According to LDA, S substituting for Te (3-fold site) in hexagonal Sb2Te (P-3m1) (1 in 12) (remark: doubtful: it includes the strain energy of another functional's geometry) has an energy of substitution of -0.14 eV.

According to SOGGA11, a lead-on-aluminum substitution (Pb<sub>Al</sub>) in ZnAlSiN<sub>3</sub> (P1) (1 of 6 replaced) (remark: doubtful: it includes the strain energy of another functional's geometry) has an energy of substitution of 7.05 eV.

According to rVV10, an antimony-on-tantalum substitution (Sb<sub>Ta</sub>) (site 2 of 2) in Ta<sub>2</sub>NbWS<sub>8</sub> (P3m1) (1 of 6 replaced) has an energy of substitution of 4.44 eV.

At the HSE06 level, an aluminum-on-gallium substitution (Al<sub>Ga</sub>) in BaMnGa<sub>3</sub> (P4/mmm) (1 of 18 replaced) (remark: doubtful: it includes the strain energy of another functional's geometry) shows an energy of substitution of 0.35 eV.

At the r2SCAN+D3(BJ) level, S substituting for P (6-fold site) in CsRbAuP (Amm2) (1 in 8) (remark: doubtful) shows an energy of substitution of -0.42 eV.

At the OFR2 level, an antimony-on-aluminum substitution (Sb<sub>Al</sub>) in vanadium aluminum carbide MAX phase (1 of 8 replaced) (remark: doubtful: it includes the strain energy of another functional's geometry) shows an energy of substitution of 0.93 eV.

At the r2SCAN+D3(BJ) level, a germanium-on-aluminum substitution (Ge<sub>Al</sub>) in ordered Sc<sub>0.25</sub>In<sub>0.5</sub>Al<sub>0.25</sub>N (P2/m) (1 of 4 replaced) (remark: doubtful: it includes the strain energy of another functional's geometry) shows an energy of substitution of 3.74 eV.

According to r2SCAN, a titanium-on-vanadium substitution (Ti<sub>V</sub>) in NiV<sub>2</sub>S<sub>4</sub> (P-1) (1 of 10 replaced) has an energy of substitution of -1.05 eV.

At the r2SCAN level, a germanium-on-silver substitution (Ge<sub>Ag</sub>) (site 1 of 2) in silver thiophosphate (Ag<sub>3</sub>PS<sub>4</sub>) (Pmn2<sub>1</sub>) (1 of 12 replaced) shows an energy of substitution of 1.50 eV.

At the PBEsol level, a selenium-on-vanadium substitution (Se<sub>V</sub>) in zircon scandium vanadate (1 of 6 replaced) (remark: doubtful) shows an energy of substitution of 7.50 eV.

According to vdW-DF, a copper-on-zinc substitution (Cu<sub>Zn</sub>) (site 3 of 4) in MgZn<sub>2</sub>O<sub>3</sub> (Amm2) (1 of 8 replaced) (remark: doubtful: it includes the strain energy of another functional's geometry) has an energy of substitution of 2.35 eV.

At the r2SCAN level, an iron-on-silicon substitution (Fe<sub>Si</sub>) in Ir<sub>2</sub>Si (Pnma) (1 of 8 replaced) shows an energy of substitution of 1.47 eV.

According to r2SCAN, Si substituting for Sb in Y4Sb3 (I-43d) (1 in 12) has an energy of substitution of 0.84 eV.

At the optB88-vdW level, a tungsten-on-bismuth substitution (W<sub>Bi</sub>) in trirutile-type MgBi<sub>2</sub>O<sub>6</sub> (1 of 8 replaced) (remark: doubtful: it includes the strain energy of another functional's geometry) shows an energy of substitution of -5.85 eV.

According to HSE06, a gallium-on-boron substitution (Ga<sub>B</sub>) in PdNi<sub>2</sub>B (Cmcm) (1 of 6 replaced) has an energy of substitution of 0.50 eV.

At the PET-OMAD-S (machine-learned potential) level, a lead-on-aluminum substitution (Pb<sub>Al</sub>) (site 1 of 3) in Ca<sub>2</sub>MgAu<sub>3</sub>Al<sub>4</sub> (C222) (1 of 12 replaced) shows an energy of substitution of 1.26 eV.

At the r2SCAN level, a platinum-on-palladium substitution (Pt<sub>Pd</sub>) (site 1 of 2) in Hf<sub>5</sub>Pd<sub>3</sub> (P4/mmm) (1 of 12 replaced) shows an energy of substitution of -0.93 eV.

At the HSE06 level, a chlorine-on-oxygen substitution (Cl<sub>O</sub>) (4-fold site) in ZnVO<sub>3</sub> (Cmcm) (1 of 18 replaced) (remark: doubtful: it includes the strain energy of another functional's geometry) shows an energy of substitution of 4.02 eV.

At the rev-vdW-DF2 level, a silicon-on-nitrogen substitution (Si<sub>N</sub>) (site 3 of 4) in Sr<sub>2</sub>NbN<sub>3</sub> (C2/c) (1 of 12 replaced) (remark: doubtful: it includes the strain energy of another functional's geometry) shows an energy of substitution of 3.51 eV.

According to HSE06, a carbon-on-boron substitution (C<sub>B</sub>) in Ca<sub>3</sub>IrNi<sub>6</sub>B<sub>2</sub> (C2/m) (1 of 6 replaced) (remark: doubtful: it includes the strain energy of another functional's geometry) has an energy of substitution of 0.85 eV.

At the N12 level, a tellurium-on-antimony substitution (Te<sub>Sb</sub>) (site 4 of 4) in Ga<sub>5</sub>Al<sub>2</sub>Sb<sub>7</sub> (I-4m2) (1 of 14 replaced) (remark: doubtful: it includes the strain energy of another functional's geometry) shows an energy of substitution of 0.33 eV.

According to r2SCAN+rVV10, B substituting for Ga (site 2 of 2) in CaGa4O7 (C2/c) (1 in 16) (remark: doubtful: it includes the strain energy of another functional's geometry) has an energy of substitution of -0.60 eV.

At the r2SCAN+D3(BJ)-ATM level, a sulfur-on-phosphorus substitution (S<sub>P</sub>) in chalcopyrite magnesium silicon phosphide (I-42d) (1 of 20 replaced) (remark: doubtful: it includes the strain energy of another functional's geometry) shows an energy of substitution of 0.26 eV.

At the PBEsol level, a lithium-on-palladium substitution (Li<sub>Pd</sub>) (site 3 of 4) in TiPd<sub>9</sub>Al<sub>2</sub> (P4/mmm) (1 of 36 replaced) shows an energy of substitution of -0.37 eV.

At the HSE06 level, a nitrogen-on-carbon substitution (N<sub>C</sub>) (next to 3 Nb and 2 Ta) in ordered Ta<sub>0.5</sub>Nb<sub>0.5</sub>C (P-6m2) (1 of 16 replaced) (remark: doubtful: it includes the strain energy of another functional's geometry) shows an energy of substitution of -1.00 eV.

According to r2SCAN+rVV10, a gold-on-hafnium substitution (Au<sub>Hf</sub>) (13-fold site) in Hf<sub>3</sub>Te<sub>2</sub> (I4/mmm) (1 of 15 replaced) has an energy of substitution of 0.83 eV.

According to MACE-MPA-0 (machine-learned potential), V substituting for Cr (4-fold site) in MgCr5Se8 (I-4m2) (1 in 10) has an energy of substitution of -0.12 eV.

At the r2SCAN+SOC level, a calcium-on-strontium substitution (Ca<sub>Sr</sub>) (site 1 of 2) in Sr<sub>8</sub>Sb<sub>5</sub>Te (I-4) (1 of 16 replaced) (remark: doubtful: it includes the strain energy of another functional's geometry) shows an energy of substitution of 0.21 eV.

At the PBEsol level, a phosphorus-on-selenium substitution (P<sub>Se</sub>) in ordered ScSe<sub>0.5</sub>S<sub>0.5</sub> (P6<sub>3</sub>/mmc) (1 of 8 replaced) shows an energy of substitution of 0.39 eV.

According to PET-OMat-S (machine-learned potential), Ag substituting for Ru in L12 NbRu3 (Pm-3m) (1 in 24) has an energy of substitution of 0.83 eV.

At the HSE06 level, an arsenic-on-nitrogen substitution (As<sub>N</sub>) in Ca<sub>3</sub>ZnN (Pm-3m) (1 of 8 replaced) (remark: doubtful) shows an energy of substitution of 0.44 eV.

According to r2SCAN+D3(BJ), Zr substituting for Sc in ScNb2Al (P4/mmm) (1 in 8) has an energy of substitution of -0.08 eV.